Computed values

HSE06 ΔSCF on r2SCAN+rVV10 geometries run on amorphous SiO2 bearing 4.1 OH groups per square nanometer, C atom (in CH2O; bonded to 2 H and O, and to O of the surface) of reacted HCHO (inserted into a surface Si-O bond), surface concentration Γ = 0.69 nm⁻² (remark: not checked against measurements; one small patch, and a learned potential made the glass; the surface is metastable, as it has a lower form; other products may be lower) finished: C 1s XPS chemical shift vs. the C atom bonded to 2 H and O in the free HCHO molecule = -0.20 eV
r2SCAN+rVV10 run on Sc_Al–O_N pair at the 180° (21-30) domain wall in wurtzite AlN, IDB*, kink density 1 per 2.5 cells, wall displacement via kink migration, defect charge state q = +1, located at (0.333, 0.667, 0) and (0.333, 0.667, -0.5) in the non-polar reference (parent) cell, wall coverage one per 82 Å² (remark: not checked against measurements; uncorrected for its images' field, which can attract the wall) finished: Ea for the wall step through the defect, easier direction = 0.603 eV, energy barrier for the domain wall to step through the defect in the harder direction = 0.774 eV, overall DW propagation barrier across the defect site (easier direction) = 1.241 eV, overall energy barrier for the domain wall to pass the defect, harder direction = 1.408 eV
optB88-vdW//rev-vdW-DF2 run on CO2* on Cu(111) (remark: the same calculation in rev-vdW-DF2 missed its lab check on binding energies) finished: ΔG_ads (harmonic approximation, 200 °C, 10 Pa) = 0.75 eV, ΔG_ads (harmonic approximation, 300 °C, 10 Pa) = 0.94 eV, ΔG_ads (harmonic approximation, 400 °C, 10 Pa) = 1.12 eV
collision theory for hard spheres 5 Å across run on insertion IrCl3(g) + SiH2(g) → Ir(SiH2Cl)Cl2(g) (remark: not checked against measurements; no saddle was found, and the real rate may be far lower; may be far slower at low pressure) finished: decadic logarithm of an upper limit on the reaction rate constant in cm³ per molecule per second at 100 °C in the high-pressure limit = -9.4, decadic logarithm of an upper limit on the reaction rate constant in cm³ per molecule per second at 200 °C in the high-pressure limit = -9.3, decadic logarithm of an upper limit on the reaction rate constant in cm³ per molecule per second at 300 °C in the high-pressure limit = -9.3, decadic logarithm of an upper limit on the reaction rate constant in cm³ per molecule per second at 400 °C in the high-pressure limit = -9.2
PBEsol on r2SCAN geometries run on hexagonal TaSi2 (#180), platinum on the tantalum sublattice at the (0001) stacking fault, fault vector 1/6[2-1-10] (remark: not checked against measurements) finished: E_seg at the site nearest the fault plane, negative for binding = 0.189 eV, minimum segregation energy among sites near the fault, negative if attractive = -0.464 eV
ωB97M-V//r2SCAN+rVV10 run on amorphous HfO2 with 6.7 OH per nm², reaction [CH3S]* + Hf(NMe2)4 → NMe2* + [CH3S]Hf(NMe2)3 (Hf(NMe2)4 = tetrakis(dimethylamido)hafnium) at a full inhibitor layer of methanethiol (bound by MeSH + OH* → CH3S* + H2O; 3.3 per nm²), less one molecule per cell,, 1.19 nm² cell (remark: not checked against measurements; in the adsorbed product the ligand only bridges to the surface; one patch of a glass that a learned potential made) finished: energy change of reaction from isolated reactants to adsorbed products = -1.23 eV
HSE06-D3(BJ)//r2SCAN+rVV10 run on fluorinated wurtzite ZnO(10-10), with 11.9 F per nm², reaction ZnBr* + F* + HBr(g) → ZnBr2* + HF(g) at a top Zn atom (originally bonded to 4 F and 1 O), 1.34 nm² cell (remark: not checked against measurements; a state may be metastable; the surface is metastable, as it has a lower form) finished: reaction energy for uptake of the ligand = -0.70 eV
a mean-field microkinetic model on optB88-vdW//rev-vdW-DF2 (worse than guessing on published processes) run on thermal ALD of Mo3Si on Si-terminated Mo3Si(110) from MoH2Cp2, then SiH3CH3, doses: 10 Pa for 2 s then 100 Pa for 10 s, with 5 s purges (remark: this model missed its lab check; growth from the precursor alone may be false; the model has no sink for the precursor's carbon, so any that stays limits growth; no growth of Mo3Si, with solid C favoured; that may be false, as this functional puts deposition too far uphill; not yet steady) finished: net Mo atom uptake per ALD cycle at 200 °C = 0.00 atoms/nm², net Si atom uptake per ALD cycle at 200 °C = 0.00 atoms/nm²